NaTl2TiI6 (sodium thallium titanium iodide) (space group P1)
functional: r2SCAN+U+rVV10
computed band gap: 1.40 eV

Hf-Mn-Pt compound HfMnPt6 (space group P4/mmm)
functional: r²SCAN
computed band gap: 0.00 eV

KNa2TlI4 (space group P2/m)
functional: r2SCAN+rVV10
computed band gap: 3.50 eV

YMgInS4 (yttrium magnesium indium sulfide) (space group Imma)
functional: HSE
computed band gap: 1.72 eV